Calculated properties

[PBEsol] (101)-oriented alpha-cristobalite SiO₂ with 4.9 Q3 Si-OH surface sites per nm², band of the Si-O stretch of OH bonded to Ir and Si (one mode per cell) at the reacting site after the step O-H* + Ir(EtCp)(cod) → O-Ir(cod)* + EtCpH (cod = 1,5-cyclooctadiene), 1.6 nm² surface cell (remark: another conformer than in r2SCAN+rVV10; the product may have lower forms): mean bond length ⟨r⟩ of the stretching bonds = 1.676 angstrom
[r²SCAN+rVV10] β-Si3N4(10-10) with 4.5 NH2 and 4.5 NH per nm², band of the N-H stretch of hydrogen-bonded NH bonded to two Si (one mode per cell) at the reacting site after the step N-H* + SiMe3(NMe2) → N-SiMe3* + HNMe2, 1.3 nm² cell (remark: the product may have lower forms): mean bond length ⟨r⟩ of the stretching bonds = 1.025 angstrom, bond-parallel Cartesian force constant k_∥ between the two bonded atoms = 36.9 eV/Å², length of the H···N hydrogen bond = 2.12 angstrom
[r²SCAN+rVV10] uncovered (110) face of molybdenum, band of the C-O stretch of O bonded to C and two Mo (the 2nd highest in wavenumber of 3 such; one mode per cell) at the reacting site after the step Ru(dmbd)(CO)3 → Ru(dmbd)(CO)2* + CO* (dmbd = 2,3-dimethylbutadiene), 1.1 nm² surface cell (remark: the product may have lower forms): mean bond length ⟨r⟩ of the stretching bonds = 1.325 angstrom, bond-parallel Cartesian force constant k_∥ between the two bonded atoms = 28.8 eV/Å²
[r²SCAN+rVV10] otherwise H-passivated Si(001)-(2×1) surface, band of the antisymmetric Ge-H stretch of GeH2 bonded to two Ge (one mode per cell) at the reacting site after the step Ge2H6(g) → Ge2H5* + H* (at the two atoms of one dimer (bare Si and bare Ge)), 2.4 nm² surface cell (remark: the product may have lower forms): mean bond length ⟨r⟩ of the stretching bonds = 1.533 angstrom, bond-parallel Cartesian force constant k_∥ between the two bonded atoms = 15.6 eV/Å²
[rev-vdW-DF2] hydroxylated (0001) surface of α-Al₂O₃ at a bridging OH coverage of 15.3 nm⁻², band of the C-C stretch of CH2 bonded to two C (mixed with the bend of CH bonded to two C and Ru; one mode per cell) at the reacting site after the step Ru(chd)(CO)3 → Ru(chd)(CO)2* + CO (chd = 1,3-cyclohexadiene), 1.4 nm² surface cell (remark: the product may have lower forms): mean bond length ⟨r⟩ of the stretching bonds = 1.521 angstrom
[rev-vdW-DF2] hydroxylated m-HfO₂(-111) with 2.3 terminal and 2.3 bridging OH groups per nm², band of the Hf-F stretch of F bonded to Hf and Mo (one mode per cell) at the reacting site after the step O-MoF5* + H2O → O-MoF4(OH)* + HF (earlier: MoF6 binds at O-H and loses F as HF), 1.3 nm² surface cell (remark: other bonds also changed, which the equation doesn't show; the product may have lower forms): mean bond length ⟨r⟩ of the stretching bonds = 2.149 angstrom
[rev-vdW-DF2] bare Al(111), band of the Al-N stretch of N bonded to Al and two C (mixed with the symmetric N-C stretch of CH3 bonded to N; one mode per cell) at the reacting site after the step SiMe3(NMe2) → SiMe3* + NMe2*, 1.1 nm² cell (remark: the product may have lower forms): mean bond length ⟨r⟩ of the stretching bonds = 1.849 angstrom
[r²SCAN+rVV10] uncovered (111) face of rhodium, band of the C-H stretch of CH2 bonded to C and two Rh (the lower in wavenumber of 2 such; one mode per cell) at the reacting site before the step Et* + H* → C2H6 (earlier: C2H6 dissociates at a bond to H), 1.0 nm² surface cell: mean bond length ⟨r⟩ of the stretching bonds = 1.164 angstrom, bond-parallel Cartesian force constant k_∥ between the two bonded atoms = 15.4 eV/Å²
[PBEsol] AlN(0001) surface with 75% of the surface Al sites terminated by OH and 25% by H₂O, band of the O-H stretch of weakly hydrogen-bonded OH bonded to Al (the lower in wavenumber of 2 such; 6 modes per cell), 1.0 nm² surface cell (remark: the slab has an unscreened polarization field): mean bond length ⟨r⟩ of the stretching bonds = 0.980 angstrom
[r²SCAN+rVV10] one-third dissociated H₂S monolayer on zinc-blende ZnS(110) (one molecule per surface Zn, fragments SH and H), band of the S-H stretch of weakly hydrogen-bonded SH2 bonded to Zn (the 3rd highest in wavenumber of 4 such; one mode per cell), 1.2 nm² surface cell: mean bond length ⟨r⟩ of the stretching bonds = 1.368 angstrom, bond-parallel Cartesian force constant k_∥ between the two bonded atoms = 20.2 eV/Å², length of the H···S hydrogen bond = 2.37 angstrom
[r²SCAN+rVV10] amorphous InGaZnO₄ slab bearing 6.9 OH per square nanometer of surface, band of the symmetric Si-Cl stretch of Cl bonded to Si (mixed with the Si-Si stretch of Si bonded to three Cl and Si; the highest in wavenumber of 3 such; one mode per cell) at the reacting site after the step O-H* + Si2Cl6 → O-Si(SiCl3)Cl2* + HCl (SiCl3 = trichlorosilyl), 1.2 nm² surface cell (remark: one small patch, and a learned potential made the glass; the product may have lower forms): mean bond length ⟨r⟩ of the stretching bonds = 2.054 angstrom, bond-parallel Cartesian force constant k_∥ between the two bonded atoms = 14.1 eV/Å², proportion of the band due to the named motion = 48 %
[rev-vdW-DF2] fluorinated rutile SnO2(110), with 4.7 terminal F and 4.7 bridging F per nm², band of the symmetric Sn-F stretch of F bonded to two Sn (6 modes per cell), 1.3 nm² cell: mean bond length ⟨r⟩ of the stretching bonds = 2.106 angstrom